Simulation summary

Crystal; Space group; Functional; Result
Mn2LiF6; C2; r2SCAN+U; "hole mass (at 18° from [10−1]) 3.8 m_e; hole mass (along b) 5.9 m_e"
ThB2C; R-3m; r2SCAN meta-GGA; "interband ε2 (3 eV) 12; interband ε2 (5 eV) 8.5"
V10Ge6C; P-31m; r2SCAN meta-GGA; "electrons per atom (filled shells, V 3d) 4.0; band centre from the Fermi level (filled shells, V 3d) -2.19 eV; electrons per atom (filled shells, Ge 4s) 1.3; band centre from the Fermi level (filled shells, Ge 4s) -9.85 eV; electrons per atom (filled shells, Ge 4p) 3.1; band centre from the Fermi level (filled shells, Ge 4p) -4.02 eV"
Tl4OTe; P21/m; r2SCAN+rVV10; "electrons per atom (filled shells, Te 5s) 1.7; band centre from the Fermi level (filled shells, Te 5s) -10.63 eV; electrons per atom (filled shells, Te 5p) 4.3; band centre from the Fermi level (filled shells, Te 5p) -1.90 eV"
CaAgGe; Pnma; r2SCAN meta-GGA; "elastic constant (C44) 48.3 GPa; elastic constant (C55) 31.5 GPa; elastic constant (C66) 28.7 GPa"
RhCuTe4; P2/m; r2SCAN+rVV10; "mean Bader charge (Cu) 0.19 e; mean Bader charge (Rh) -0.17 e; mean Bader charge (Te) 0.00 e"
Ga12NiY4; Im-3m; r2SCAN meta-GGA; "interband ε2 (0.5 eV) 121; interband ε2 (0.75 eV) 68; interband ε2 (1 eV) 61; interband ε2 (1.25 eV) 51; interband ε2 (1.5 eV) 35; interband ε2 (2 eV) 33"
Ba2CoN2; I4/mmm; r2SCAN meta-GGA; formation energy -0.57 eV per atom